Calculated properties

crystal; space group; case; theory; remark; result
gallium mononitride; P63mc, hexagonal; Ga-site Na at a full basal ⟨a⟩ screw dislocation, Burgers vector 1/3⟨11-20⟩, line along ⟨11-20⟩, core structure: shuffle set, in the middle of a six-membered ring, one defect per 12.7 Å of line; HSE06 on r²SCAN geometries; not checked against measurements; "lowest-formation-energy charge state in the dislocation core, EF at midgap -2 e; thermodynamically stable defect charge state in bulk, midgap Fermi level -2 e; core-site defect level (0/-1) above bulk Ev 1.04 eV; core-site defect level (-1/-2) above bulk Ev 1.55 eV; Fermi level above the bulk VBM at which the defect in the bulk changes between charge states +1 and 0 0.53 eV; Fermi level above the bulk VBM at which the defect in the bulk changes between charge states 0 and -1 0.88 eV"
NH2/NH-terminated a-Si3N4 (4.3 NH2 nm⁻², 4.3 NH nm⁻²); -; "etch step (*N)2SiF2 + HF(g) + H2O(g) → (*N)SiF3 + *NH + H2O(g) (HF breaking the Si-N back bond, with H2O as the proton's relay; once the site has reacted with 1 HF), central Si with r(Si–F) = 1.59, 1.60 Å and r(Si–N) = 1.71, 1.73 Å before reaction, scissile bond 1.71 Å, A_cell = 1.16 nm²"; HSE06-D3(BJ)//r²SCAN+rVV10; "not checked against measurements; a proton is already shared or passed in the adsorbed state; one patch of a glass that a learned potential made; one site of one small amorphous model; the surface is metastable, as it has a lower form"; simultaneous adsorption energy of both reactant molecules (below zero when bound) -1.30 eV
Mo; Im-3m; randomly placed Re atoms on Mo sites, 25.0 per 100 lattice sites, atoms at rest, averaged over directions; PBEsol + Kubo-Greenwood; spin-orbit coupling, which is left out, would probably raise it; "ρ0 5.3 uOhm cm; ratio of residual resistivity ρ0 to defect content 0.21 μΩ cm per % of sites"
Si(100)-2×1 with each dimer capped by one NH2 and one H and all NH2 aligned along one side of the row; -; etch step (*Si)2(*SiH)Si(NH2) + H2O(g) + H2O(g) → (*Si)2Si(NH2)(OH) + *SiH2 + H2O(g) (H2O breaking the Si-Si dimer bond, with a second H2O as the proton's relay), simulation cell of 1.18 nm²; rev-vdW-DF2//r²SCAN+rVV10; not checked against measurements; "simultaneous adsorption energy of both reactant molecules (below zero when bound) -1.10 eV; energy of the separated products relative to the separated reactants -0.90 eV; energy of the adsorbed products relative to the separated reactants -1.35 eV; desorption energy E_des of the volatile product 0.45 eV"
4H-SiC; P63mc; O on C's site next to S on C's site, in its lowest form at each charge; hybrid DFT (HSE06); "its two charges lie on unlike sites or axes; not checked against measurements"; "(+1/0) defect level above the top of the valence band 2.93 eV; pressure coefficient of ε(+1/0) − EV 19 meV/GPa; linear pressure coefficient of E_CBM − ε(+1/0) -17 meV/GPa"
Ge_Ga near the Al2O3/GaN(0001) interface; -; depth 3.5 Å in the GaN, Ga-polar (0001) face against Al2O3, interface 1; TASK; "one site in one model; shallow levels aren't counted"; q (E_VBM ≤ EF ≤ E_CBM, GaN) 1 e
rutile TiO2 with 1 In for Ti and 1 Cl for O in 16 formula units; -; lowest arrangement found, stress-free, space group Cm, the ideal rutile cell's axes a ≤ b, single domain at 0 K and fixed strain; DFT (PBEsol); "the same calculation in r2SCAN+rVV10 missed its lab check; the rutile cell can't hold a distortion that may lower it; a very soft mode makes the permittivity uncertain along one axis; the cell is polar, so this may be a frozen ferroelectric's response; undoped rutile TiO2 comes out much too soft"; "average static dielectric constant 236; static dielectric constant along a 94.1; static κ along the b axis 88.6; static relative permittivity along the c axis 530"
α-AlF3(01-12) at its fivefold site; -; ligand transfer F* + HCl → Cl* + HF, which hands Cl to a top Al atom (originally bonded to 5 F), 1.92 nm² cell; rev-vdW-DF2//r²SCAN+rVV10; "not checked against measurements; the ligand ends on another atom"; energy change from the most tightly bound state found to the separated products 1.43 eV
zirconium(IV) silicate; I41/amd, tetragonal; V_{Zr} center, N↑ − N↓ equivalent to 0 μB at q = -2 and 1 μB at q = -3; hybrid DFT (HSE06); one charge is never the lowest (negative U); "(-2/-3) defect level above the top of the valence band 2.29 eV; (-2/-3) defect level below the bottom of the conduction band 4.17 eV"
a-In–Ga–Zn–O with cation ratio In:Ga:Zn = 2:1:2; -; "H that isn't a hydroxyl's at an O vacancy holding one H (charge 0; with one electron trapped on metals)"; LAK on r²SCAN geometries; "not checked against measurements; a learned potential made the glass; such forms are almost never the stable ones; some sites may ionize in a larger cell; some sites have a separate and much higher structure than the next lower charge's"; "mean value of the isotropic ¹H hyperfine parameter over 12 sites 49 MHz; lowest of 12 site values of the isotropic ¹H hyperfine parameter -4.0 MHz; maximum isotropic ¹H hyperfine coupling constant over 12 sites 106 MHz; standard deviation (1σ) of the ¹H isotropic hyperfine coupling constant over 12 sites 40 MHz"
α-cristobalite SiO2(101) surface with 4.9 single silanol groups per nm²; -; "O atom (in C4H11O2Si; bonded to C and Si; accepting an H bond from O; one of 2 alike) of the adsorbed product of the step O-Si(OEt)3* → O-SiH(OEt)2* + MeCH=O (earlier: Si(OEt)4 binds at O-H and loses OEt as EtOH), adsorbed at a surface density of 0.61 × 10¹⁴ per cm²"; r²SCAN ΔSCF on r²SCAN+rVV10 geometries; "not checked against measurements; the product may have lower forms"; "ΔBE(O 1s) vs. O bonded to C and Si in TEOS(g) 0.72 eV; initial-state part of the O 1s shift (relative to O bonded to C and Si in gaseous Si(OEt)4) 1.41 eV; final-state (screening) part of the O 1s shift (relative to O bonded to C and Si in gaseous Si(OEt)4) -0.69 eV"
intermediate species in the vapor-phase ligand exchange of CuI with AlH(CH3)2 producing CuH and Al(CH3)2I; -; spin multiplicity 1, containing both the breaking and the forming bonds; ωB97X-D3(BJ); -; "Al–I distance (bond formed in the reaction) 2.77 angstrom; Mayer bond order of the Al–I bond formed in the reaction 0.49"
gas-phase ligand exchange NbH3Cp2 + SiH2Cl2 → NbH2Cp2Cl + SiH3Cl; -; -; ωB97M-V//ωB97X-D3(BJ); -; "Eckart tunneling coefficient of the highest-lying transition state at 100 °C 1; Eckart tunneling coefficient of the highest-lying transition state at 200 °C 1; Eckart tunneling coefficient of the highest-lying transition state at 300 °C 1; Eckart tunneling coefficient of the highest-lying transition state at 400 °C 1"
gas-phase abstraction pathway from Al(C2H5)3 + NH2 to Al(CH3CH)(C2H5)2 + NH3; -; -; r²SCAN-D4//ωB97X-D3(BJ); "the same calculation in ωB97M-V missed its lab check on activation energies; the saddle lies below the separated products"; enthalpic barrier at 298 K from infinitely separated reactants along the doublet reaction path -88.9 kJ mol⁻¹
Ga on As's site near the interface of pseudomorphic Al0.25Ga0.75As on GaAs(001); -; 0.9 Å into the GaAs from interface 1, at a site bonded to 4 Ga; hybrid DFT (HSE06); one site in one model; "spin-only total magnetic moment of the supercell, charge state 0 0.00 μ_B; nearest-neighbor distance of the Ga atom, to Ga, charge state 0 2.383 angstrom; IAO charge on the gallium atom (q = 0) -0.17 e"
P42/nmc-phase HfO2 whose cation sites are 6.25% La and whose anion sites are 3.12% H; -; cell and ions relaxed to zero stress, single Hf30La2O62H2 SQS cell; hybrid DFT (HSE06); "the same calculation in r2SCAN+rVV10 missed its lab check; the tetragonal cell is distorted, and is tetragonal only on average"; "average clamped static dielectric constant 34.4; lowest principal clamped static permittivity ε^S 28.0; middle eigenvalue of the static dielectric tensor at fixed strain 36.1; highest principal component of the static clamped-strain permittivity 39.1"
a-InGaO (In:Ga = 1:2); -; "O atom (bonded to 2 In and 1 Ga; to 3 In and 1 Ga without the defect; 3.66 Å from the defect) at interstitial H (charge -1; as a hydroxyl; nearest metals Ga at 2.5 Å, Ga at 2.6 Å, In at 2.7 Å, In at 3.2 Å and Ga at 3.2 Å)"; DFT (r2SCAN); "such values missed their lab check; a learned potential made the glass; metals trap two of the electrons, and in HSE06 such forms are almost never as stable as charge +1"; "¹⁷O quadrupolar coupling constant C_Q 5.46 MHz; EFG asymmetry parameter η 0.30"
gas-phase reaction RhCl(PF3)2 + H2 → RhH(PF3)2 + HCl; -; -; transition-state theory on PBE0-D3(BJ)//ωB97M-V; "not checked against measurements; the saddle lies below the separated products; oxidative addition wasn't searched"; "log10 of the rate per molecule in s⁻¹ at a co-reactant partial pressure of 100 Pa and 200 °C -0.6; log10 of the rate per molecule in s⁻¹ at a co-reactant partial pressure of 100 Pa and 300 °C 1.0; log10 of the rate per molecule in s⁻¹ at a co-reactant partial pressure of 100 Pa and 400 °C 2.1"
SiCl4 adsorbed on the Si-terminated NbSi2(10-12) surface pre-covered by 9.1 Cl nm⁻²; -; in-plane cell area 1.53 nm²; rev-vdW-DF2; "this method missed its lab check on clean surfaces; the surface itself rearranges; the layer rearranges into a lower form than its reference; the layer has a lower arrangement that the search missed; the search may have missed a lower arrangement of the layer; may include a further rebuilding of the surface"; "adsorption energy (negative values indicate binding) -0.37 eV; adsorption energy relative to that on the clean surface (positive = destabilized) 0.04 eV"
the fifth transition state in the aqueous cleavage of the Si-O bond of SiF3-OSn(OH)3 (a cluster model of a silicate of Sn) by F⁻; -; "3 further explicit waters, etchant at 1 mol/L, associative path; at this point: Si-O breaks"; ωB97M-V/SMD//B3LYP-D4; -; "Si(central)–O(leaving) Wiberg index 0.07; central Si atomic charge (IAO) 2.04 e; IAO-derived partial atomic charge on the O being displaced -0.93 e"
A-lanthanum(III) oxide; -; Hf_{La}–Hf_{La}, charge +1, spin 1/2, about C1 symmetry, nucleus: La with 7 O at 2.38 to 2.73 Å, 3.99 Å from the atom with the most spin; DD-PBE0 on HSE06 geometries; this charge is never the stable one; site spin magnetisation (Voronoi-cell integration) 0.006 electrons
molybdenum hemicarbide; Pbcn, orthorhombic; platinum diffusing by the vacancy mechanism, replacing molybdenum, paired with a molybdenum vacancy, axes a < c < b, rich limits from the pure elements or spontaneous vacancy formation, competing compounds not considered; PBEsol on r²SCAN geometries; "the same calculation in r2SCAN missed its lab check; diffusion in real samples may be far faster"; "Ea for diffusion, equilibrium cv, Mo-rich 5.32 eV; Ea for diffusion, equilibrium cv, C-rich 5.02 eV"
a-In–Ga–Zn–O with cation ratio In:Ga:Zn = 2:1:1; -; "In atom (bonded to 7 O; 3.90 Å from the defect) at an O vacancy holding one H (charge -1; as H on metal; the missing O was bonded to 1 In, 2 Ga and 1 Zn; nearest metals Ga at 1.6 Å, Ga at 1.6 Å, Zn at 2.1 Å, In at 2.1 Å and In at 3.7 Å)"; LAK on r²SCAN geometries; "such values missed their lab check, which had only other elements; a learned potential made the glass; it may ionize in a larger cell; metals trap two of the electrons, and in HSE06 such forms are almost never as stable as charge +1"; ¹¹⁵In quadrupolar coupling constant C_Q -334 MHz
a-In–Ga–Zn–O with cation ratio In:Ga:Zn = 2:3:1; -; "O atom (bonded to 2 In, 1 Ga and 1 Zn; to 1 In, 1 Ga and 1 Zn without the defect; 3.08 Å from the defect) at an O vacancy holding one H (charge +1; as H on metal; the missing O was bonded to 1 In, 1 Ga and 2 Zn; nearest metals Zn at 1.9 Å, Zn at 2.0 Å, Ga at 2.1 Å, In at 2.4 Å and In at 3.3 Å)"; DFT (r2SCAN); "such values missed their lab check; a learned potential made the glass; the sign means little, as η is near 1"; "¹⁷O quadrupolar coupling constant C_Q 3.52 MHz; EFG asymmetry parameter η 0.90"